Simulation summary

Crystal, Symmetry, Case, Method, Surface energy [J m⁻²]
AuHg2(0001) slab, P63/mmc, -, r²SCAN+rVV10, 0.40
SrHf2TiN4(0001) slab, R-3m, -, r2SCAN, 1.15
MnAl2GeN4, Pmn21, (010) surface, r2SCAN, 1.94
Ba2Cu2ThS5(31-1) slab, C2/m, -, r2SCAN, 0.47
LiCu3(10-10) slab, P63/mmc, -, r2SCAN, 1.23
Zr2Mn2FeAl, Cmcm, (001) surface, r2SCAN, 1.84
breithauptite (nickel monoantimonide), P63/mmc, "(11-23)-oriented surface, non-spin-polarized", PBEsol, 1.11
Sn2B2O7, C2/m, (100) surface, r2SCAN, 0.92